ordered Sn₀.₂₅Si₀.₇₅ (space group P3m1), -0.8% equibiaxial strain in (0001)
functional: RPBE
mean atomic volume: 24.2 Å³/atom